Calculated properties

Crystal & Symmetry & Case & Method & Remark & Result \\
\hline
Ti$_3$SnO$_8$ & P2 & - & DFT (r2SCAN) & - & magnetic moment 0.00 μB per atom \\
Cs2Ti3O6 & P-1 & - & DFT (r2SCAN) & - & largest atomic moment 0.22 μB; magnetisation 0.00 T; size of the spin polarisation at Fermi level 0.00 % \\
V$_3$Mn$_5$Si$_{16}$ & P2$_1$/m & (102) face & DFT (r2SCAN) & - & surface energy 1.66 J/m² \\
K2Mo3S4 & R-3 & - & DFT (r2SCAN) & - & formation energy -0.97 eV per atom \\
Li$_3$Nb$_2$VO$_6$ & Cmcm & - & DFT (r2SCAN) & - & volume 9.1 Å³ per atom \\
BaSrTiO$_4$ & P4/nmm & - & hybrid DFT (HSE06) & - & calculated least direct gap 3.62 eV; calculated band gap with spin-orbit coupling 3.51 eV; density 5.57 g/cm³; energy above competing phases 22 meV/atom \\
Zn$_{12}$As$_7$Te$_2$ & C2/m & (201) face & DFT (r2SCAN) & - & work function 5.17 eV \\
Gd$_3$NTe$_3$ & Pnma & - & r2SCAN+rVV10 & the magnetic order is undecided & largest atomic moment 6.91 μB; magnetisation 0.42 T; lead of parallel spins over the best other order -3 meV per magnetic atom \\
hexagonal BaNiO3 (barium nickel oxide) & P6_3/mmc & V_O^0, oxygen chemical potential at its upper limit & DFT (r2SCAN) & - & formation energy 0.47 eV \\
Sr8Al12SbO24I & P-43m & (221) surface & DFT (r2SCAN) & perhaps lowered by a distortion & surface energy 1.25 J/m² \\
Cu$_3$HfTa$_3$O$_{12}$ & R$\bar{3}$ & - & DFT (r2SCAN) & the magnetic order is undecided & largest atomic moment 0.50 μB; lead of parallel spins over the best other order 2 meV per magnetic atom \\
Na$_8$SnGe$_7$O$_{12}$ & R3 & - & DFT (r2SCAN) & - & density 4.03 g/cm³; energy above competing phases 124 meV/atom; cohesive energy 4.16 eV/atom \\